With r2SCAN meta-GGA, we obtain for ScAlO3 (R3m) (temperature: 300, grain: 1) a c-axis lattice thermal conductivity at 300 K from the Boltzmann transport equation with r2SCAN of 18.55 W/m-K.
With Boltzmann equation in PET-MAD, on a structure that the potential relaxed and DFT didn't, we obtain for the potassium gallium tin phosphide KGaSnP2 (P6_3mc) (temperature: 300) an average lattice thermal conductivity at 300 K from the Boltzmann transport equation with a machine-learned potential of 7.06 W/m-K, a phonon thermal conductivity in the direction of highest conductivity at 300 K from Boltzmann transport calculations with an ML potential of 9.38 W/m-K, a lattice contribution to the thermal conductivity at 300 K, minimized over direction (Boltzmann equation, ML interatomic potential) of 2.42 W/m-K, a κ_L anisotropy (max/min) at 300 K from the phonon BTE with an ML potential of 3.87, a mean phonon thermal conductivity κ_ph at 300 K for isotopically pure material (Boltzmann transport, machine-learned force field) of 7.37 W/m-K and a mean relative phonon linewidth at 300 K (BTE, machine-learning potential) of 1.16 %.
Calculations on the (10-11) surface of Re2C (P63/mmc) with r²SCAN+rVV10 yield a specific surface energy of 3.46 J/m².
With a learned potential, harmonic, on a structure that the potential relaxed and DFT didn't, we obtain for Ti2Be2C3 (R-3m) a lowest zone-center optical phonon frequency (MLIP, imaginary shown as negative) of 142 1/cm, a highest Γ-point phonon frequency without LO-TO splitting (machine-learning potential) of 816 1/cm, a lowest vibrational wavenumber among modes that double the unit cell (machine-learned force field, negative when imaginary) of 75 1/cm, a largest imaginary phonon frequency from a machine-learning potential (given as negative, 0 if none) of 0 1/cm, an upper limit of the phonon spectrum predicted by an ML potential of 896 1/cm and a ⟨ω_ph⟩ (ML potential) of 526 1/cm.
Calculations on the cesium lead antimonide CsPbSb (P3m1) with r2SCAN meta-GGA yield a mass density of 5.88 g/cc, a ΔE vs. competing phases of 18 meV per atom and an E_coh of 2.46 eV per atom.
With r2SCAN meta-GGA, we obtain for Ta2WRe (P4/nmm) a r.m.s. velocity on the Fermi surface of 8.36 10⁵ m/s.
With HSE06 with spin-orbit coupling where it matters, at 300 K, we obtain for PtGeTe (P2_13) (carriers: electrons) a density of states effective mass for electrons m_de with the HSE06 hybrid functional of 1.49 mₑ.
With HSE06 hybrid DFT, we obtain for Al4Si4C7 (R-3m) an enthalpy of formation of -0.15 eV per atom.
Calculations on SrV2O4 (C2221) with r²SCAN+U yield a largest site-resolved magnetic moment of 1.48 Bohr magnetons, a saturation magnetization of 0.00 T and a FM stabilisation energy against the most favourable competing order of -41 meV per magnetic atom.
With r2SCAN meta-GGA, we obtain for Ti2Nb3Co4CuSi5 (I-4m2) a shear modulus of elasticity of 109 GPa and a modulus of elasticity of 275 GPa.
Calculations on DyNiSb2 (P4/nmm) with r2SCAN meta-GGA yield a cell volume per atom of 22.1 Å3/atom.
Calculations on Lu2PoS2 (Immm) with HSE06 hybrid DFT yield a calculated smallest valence-to-conduction band separation at the same k-point of 2.40 eV.
Calculations on the lanthanum niobium oxide LaNb3O8 (Pmma) (wavelength: 633, thickness: 10) with r2SCAN meta-GGA yield a polarization contrast in reflectance at 633 nm of 29 points, a mean absorption cross section per unit volume of a small sphere in water at wavelengths from 400 to 700 nm of 7.7 μm² per μm³, a mean absorption cross section per unit volume of a small sphere in water at wavelengths from 700 to 1350 nm of 24.8 μm² per μm³ and a ⟨ε_2^inter⟩ (λ = 800–2500 nm) of 11.1.
Calculations on the Rb-Tl-Ga-Sn compound Rb2TlGaSn4 (Cc) with r2SCAN meta-GGA yield a mass density of 5.87 g/cc, a ΔE vs. competing phases of 45 meV per atom and an E_coh of 2.62 eV per atom.
With Meep, on r²SCAN with the gap of HSE06, we obtain for γ-AgI an ER of the wire-grid polarizer (WGP) at 193 nm of 37.9 dB and a WGP transmittance at 193 nm of 21 %.
Calculations on the beryllium tin telluride Be6SnTe8 (P-42m) with r²SCAN+rVV10 yield a shear modulus of elasticity of 33 GPa and a modulus of elasticity of 82 GPa.